Calculated properties

formula, space group, system, theory, remark, surface energy [J/m2]
MoTaW(010) surface, Fmm2, 11.5-Å-thick slab, DFT-PBE, -, 2.81
IrO4Rh(010) surface, Cmmm, 6.4-Å-thick slab, DFT-PBEsol, -, 1.30
NbW(010) surface, Cmme, 6.9-Å-thick slab, DFT-PBE, -, 2.77
L10 CoPt(110) surface, P4/mmm, 7.5-Å-thick slab, DFT-PBEsol, -, 2.57
HfSiTe (hafnium silicon telluride), P4/nmm, "(100) surface, 7.3-Å-thick slab", DFT-PBE, -, 1.39
YTaO4 (yttrium tantalate), P2_1, "(001) surface, 5.4-Å-thick slab", DFT-r2SCAN, doubtful: it includes the strain energy of another functional's geometry, 1.93
Au2Cu(001) surface, C2/c, 4.6-Å-thick slab, DFT-PBEsol, -, 1.07
HTaV(010) surface, Cm, 6.4-Å-thick slab, DFT-PBE, doubtful: it includes the strain energy of another functional's geometry, 2.72
fluorite-type In2Pt(111) surface, -, 14.7-Å-thick slab, DFT-PBEsol, -, 0.87
C4Mo3W(100) surface, Imm2, 5.8-Å-thick slab, DFT-PBEsol, -, 3.85
Ge2Sb2Te5 (GST-225), Cm, "(010) surface, 9.0-Å-thick slab", LAK, doubtful: it includes the strain energy of another functional's geometry, 0.17
trigonal BaSi2, P-3m1, "(11-20) surface, 8.2 Å film", DFT-PBE, -, 0.45